Simulation summary

crystal, symmetry, case, theory, calculated band gap [eV]
InGa2BAs4(010) surface, Cm, 7.8 Å slab, HSE03, 1.3
rhodium zinc silicide Rh5Zn4Si, P4/mmm, "(101) face, 5.8 Å slab", HISS, 0.0